Calculations on a neutral Ru atom interacting with a neutral I atom in vacuum (lowest state found, V(r)/(Z_1Z_2e²/4πε_0r)) with scalar-relativistic r2SCAN (remark: not checked against measurements) yield a screening function (1.4 Å apart) of 0.00199, a screening function (1.5 Å apart) of 0.00135, a screening function (1.6 Å apart) of 0.000885, a screening function (1.8 Å apart) of 0.000302, a screening function (2 Å apart) of 3.96e-06 and a screening function (2.2 Å apart) of -0.000141.
Calculations on a neutral B atom interacting with a neutral Pb atom in vacuum (lowest state found, V(r)/(Z_1Z_2e²/4πε_0r)) with scalar-relativistic r2SCAN (remark: not checked against measurements; lacks spin-orbit coupling, which matters here) yield a screening function (0.8 Å apart) of 0.0193, a screening function (0.9 Å apart) of 0.0135, a screening function (1 Å apart) of 0.00958, a screening function (1.1 Å apart) of 0.00679, a screening function (1.2 Å apart) of 0.00474 and a screening function (1.3 Å apart) of 0.00322.
With scalar-relativistic r2SCAN, we obtain for a neutral Ti atom interacting with a neutral Pb atom in vacuum (lowest state found, V(r)/(Z_1Z_2e²/4πε_0r)) (remark: not checked against measurements; r2SCAN's free Ti atom has a configuration that isn't the lowest in CCSD(T); lacks spin-orbit coupling, which matters here) a screening function (1.6 Å apart) of 0.00104, a screening function (1.8 Å apart) of 0.000476, a screening function (2 Å apart) of 0.000166, a screening function (2.2 Å apart) of -1.46e-05 and a screening function (2.4 Å apart) of -0.000119.
Calculations on a neutral Ca atom interacting with a neutral Mo atom in vacuum (lowest state found, V(r)/(Z_1Z_2e²/4πε_0r)) with scalar-relativistic r2SCAN (remark: not checked against measurements) yield a screening function (0.25 Å apart) of 0.184, a screening function (0.3 Å apart) of 0.146, a screening function (0.35 Å apart) of 0.117, a screening function (0.4 Å apart) of 0.0928, a screening function (0.45 Å apart) of 0.0748 and a screening function (0.5 Å apart) of 0.0613.
With scalar-relativistic r2SCAN, we obtain for a neutral Sc atom interacting with a neutral Ag atom in vacuum (lowest state found, V(r)/(Z_1Z_2e²/4πε_0r)) (remark: not checked against measurements) a screening function (1.2 Å apart) of 0.00438, a screening function (1.3 Å apart) of 0.00307, a screening function (1.4 Å apart) of 0.00213, a screening function (1.5 Å apart) of 0.00146, a screening function (1.6 Å apart) of 0.000970 and a screening function (1.8 Å apart) of 0.000371.
With scalar-relativistic r2SCAN, we obtain for a neutral Na atom interacting with a neutral Sn atom in vacuum (lowest state found, V(r)/(Z_1Z_2e²/4πε_0r)) (remark: not checked against measurements) a screening function (0.25 Å apart) of 0.193, a screening function (0.3 Å apart) of 0.153, a screening function (0.35 Å apart) of 0.124, a screening function (0.4 Å apart) of 0.102, a screening function (0.45 Å apart) of 0.0825 and a screening function (0.5 Å apart) of 0.0672.
Calculations on an isolated pair of neutral Sr and Re atoms (lowest electronic state found, the interaction energy over the bare nuclei's repulsion) with scalar-relativistic r2SCAN (remark: not checked against measurements) yield a screening function (0.35 Å apart) of 0.0823, a screening function (0.4 Å apart) of 0.0646, a screening function (0.45 Å apart) of 0.0512, a screening function (0.5 Å apart) of 0.0403, a screening function (0.6 Å apart) of 0.0255 and a screening function (0.7 Å apart) of 0.0169.
With scalar-relativistic r2SCAN, we obtain for a neutral V atom interacting with a neutral Sb atom in vacuum (lowest state found, V(r)/(Z_1Z_2e²/4πε_0r)) (remark: not checked against measurements) a screening function (0.6 Å apart) of 0.0377, a screening function (0.7 Å apart) of 0.0254, a screening function (0.8 Å apart) of 0.0180 and a screening function (0.9 Å apart) of 0.0132.
Calculations on a neutral P atom interacting with a neutral Sc atom in vacuum (lowest state found, V(r)/(Z_1Z_2e²/4πε_0r)) with scalar-relativistic r2SCAN (remark: not checked against measurements) yield a screening function (0.15 Å apart) of 0.362, a screening function (0.2 Å apart) of 0.277, a screening function (0.25 Å apart) of 0.220, a screening function (0.3 Å apart) of 0.181, a screening function (0.35 Å apart) of 0.145 and a screening function (0.4 Å apart) of 0.117.
With scalar-relativistic r2SCAN, we obtain for an isolated pair of neutral Br and Cd atoms (lowest electronic state found, the interaction energy over the bare nuclei's repulsion) (remark: not checked against measurements) a screening function (1.3 Å apart) of 0.00270, a screening function (1.4 Å apart) of 0.00189, a screening function (1.5 Å apart) of 0.00130, a screening function (1.6 Å apart) of 0.000866, a screening function (1.8 Å apart) of 0.000314 and a screening function (2 Å apart) of 2.23e-05.
With scalar-relativistic r2SCAN, we obtain for an isolated pair of neutral Cr and Ga atoms (lowest electronic state found, the interaction energy over the bare nuclei's repulsion) (remark: not checked against measurements) a screening function (0.25 Å apart) of 0.187, a screening function (0.3 Å apart) of 0.145, a screening function (0.35 Å apart) of 0.116, a screening function (0.4 Å apart) of 0.0935, a screening function (0.45 Å apart) of 0.0726 and a screening function (0.5 Å apart) of 0.0569.
With scalar-relativistic r2SCAN, we obtain for a neutral Au atom interacting with a neutral Pb atom in vacuum (lowest state found, V(r)/(Z_1Z_2e²/4πε_0r)) (remark: not checked against measurements; lacks spin-orbit coupling, which matters here) a screening function (1.2 Å apart) of 0.00216, a screening function (1.3 Å apart) of 0.00153, a screening function (1.4 Å apart) of 0.00106, a screening function (1.5 Å apart) of 0.000733, a screening function (1.6 Å apart) of 0.000488 and a screening function (1.8 Å apart) of 0.000188.
With scalar-relativistic r2SCAN, we obtain for a neutral N atom interacting with a neutral Cu atom in vacuum (lowest state found, V(r)/(Z_1Z_2e²/4πε_0r)) (remark: not checked against measurements) a screening function (1.5 Å apart) of -0.000786.
Calculations on an isolated pair of neutral Co and Re atoms (lowest electronic state found, the interaction energy over the bare nuclei's repulsion) with scalar-relativistic r2SCAN (remark: not checked against measurements) yield a screening function (0.7 Å apart) of 0.0170, a screening function (0.8 Å apart) of 0.0108 and a screening function (0.9 Å apart) of 0.00696.
Calculations on a neutral Ar atom interacting with a neutral Cr atom in vacuum (lowest state found, V(r)/(Z_1Z_2e²/4πε_0r)) with scalar-relativistic r2SCAN (remark: not checked against measurements) yield a screening function (1.1 Å apart) of 0.00913, a screening function (1.2 Å apart) of 0.00678, a screening function (1.3 Å apart) of 0.00504, a screening function (1.4 Å apart) of 0.00372, a screening function (1.5 Å apart) of 0.00274 and a screening function (1.6 Å apart) of 0.00202.
With scalar-relativistic r2SCAN, we obtain for a neutral K atom interacting with a neutral Au atom in vacuum (lowest state found, V(r)/(Z_1Z_2e²/4πε_0r)) (remark: not checked against measurements) a screening function (0.3 Å apart) of 0.120, a screening function (0.35 Å apart) of 0.0939, a screening function (0.4 Å apart) of 0.0742, a screening function (0.45 Å apart) of 0.0590, a screening function (0.5 Å apart) of 0.0476 and a screening function (0.6 Å apart) of 0.0321.
Calculations on an isolated pair of neutral Cr and Se atoms (lowest electronic state found, the interaction energy over the bare nuclei's repulsion) with scalar-relativistic r2SCAN (remark: not checked against measurements) yield a screening function (0.6 Å apart) of 0.0381, a screening function (0.7 Å apart) of 0.0270, a screening function (0.8 Å apart) of 0.0192, a screening function (0.9 Å apart) of 0.0134, a screening function (1 Å apart) of 0.00933 and a screening function (1.1 Å apart) of 0.00647.
Calculations on a neutral Cl atom interacting with a neutral Ag atom in vacuum (lowest state found, V(r)/(Z_1Z_2e²/4πε_0r)) with scalar-relativistic r2SCAN (remark: not checked against measurements) yield a screening function (0.6 Å apart) of 0.0438, a screening function (0.7 Å apart) of 0.0308, a screening function (0.8 Å apart) of 0.0208, a screening function (0.9 Å apart) of 0.0140, a screening function (1 Å apart) of 0.00957 and a screening function (1.1 Å apart) of 0.00663.
With scalar-relativistic r2SCAN, we obtain for an isolated pair of neutral B and Ir atoms (lowest electronic state found, the interaction energy over the bare nuclei's repulsion) (remark: not checked against measurements; lacks spin-orbit coupling, which matters here) a screening function (0.7 Å apart) of 0.0243, a screening function (0.8 Å apart) of 0.0162, a screening function (0.9 Å apart) of 0.0105, a screening function (1 Å apart) of 0.00641, a screening function (1.1 Å apart) of 0.00364 and a screening function (1.2 Å apart) of 0.00174.
Calculations on an isolated pair of neutral As and Kr atoms (lowest electronic state found, the interaction energy over the bare nuclei's repulsion) with scalar-relativistic r2SCAN (remark: not checked against measurements) yield a screening function (1.3 Å apart) of 0.00352, a screening function (1.4 Å apart) of 0.00258, a screening function (1.5 Å apart) of 0.00189, a screening function (1.6 Å apart) of 0.00139, a screening function (1.8 Å apart) of 0.000762 and a screening function (2 Å apart) of 0.000451.
Calculations on a neutral Mo atom interacting with a neutral Sn atom in vacuum (lowest state found, V(r)/(Z_1Z_2e²/4πε_0r)) with scalar-relativistic r2SCAN (remark: not checked against measurements) yield a screening function (2.4 Å apart) of -9.4e-05.
With scalar-relativistic r2SCAN, we obtain for a neutral Na atom interacting with a neutral Br atom in vacuum (lowest state found, V(r)/(Z_1Z_2e²/4πε_0r)) (remark: not checked against measurements) a screening function (0.5 Å apart) of 0.0716, a screening function (0.6 Å apart) of 0.0504, a screening function (0.7 Å apart) of 0.0345, a screening function (0.8 Å apart) of 0.0235, a screening function (0.9 Å apart) of 0.0164 and a screening function (1 Å apart) of 0.0118.
With scalar-relativistic r2SCAN, we obtain for a neutral Y atom interacting with a neutral Te atom in vacuum (lowest state found, V(r)/(Z_1Z_2e²/4πε_0r)) (remark: not checked against measurements) a screening function (0.35 Å apart) of 0.0967, a screening function (0.4 Å apart) of 0.0759, a screening function (0.45 Å apart) of 0.0609, a screening function (0.5 Å apart) of 0.0500, a screening function (0.6 Å apart) of 0.0349 and a screening function (0.7 Å apart) of 0.0242.
Calculations on a neutral Na atom interacting with a neutral Sc atom in vacuum (lowest state found, V(r)/(Z_1Z_2e²/4πε_0r)) with scalar-relativistic r2SCAN (remark: not checked against measurements) yield a screening function (0.125 Å apart) of 0.430, a screening function (0.15 Å apart) of 0.377, a screening function (0.2 Å apart) of 0.289, a screening function (0.25 Å apart) of 0.226, a screening function (0.3 Å apart) of 0.182 and a screening function (0.35 Å apart) of 0.152.